DFT results

r2SCAN molecular dynamics run on clean Al(110) surface after addition of 8.9 O/nm², recoil ejection of Al from the surface, out-of-plane outward kick to Al, recoil energy 15.51 eV, surface bonds 2 Al-Al and 4 Al-O, 0.49 Å below the highest atom, 0.90 nm² cell, T 0 K, one MD run finished: local magnetic moment in the atomic spheres of the Al at 5.2 fs = 0.00 μB, local magnetic moment in the atomic spheres of the Al at 10.76 fs = 0.18 μB, local magnetic moment in the atomic spheres of the Al at 15.73 fs = 0.22 μB, local magnetic moment in the atomic spheres of the Al at 22.37 fs = 0.00 μB, local magnetic moment in the atomic spheres of the Al at 29.88 fs = 0.00 μB, local magnetic moment in the atomic spheres of the Al at 36.9 fs = 0.00 μB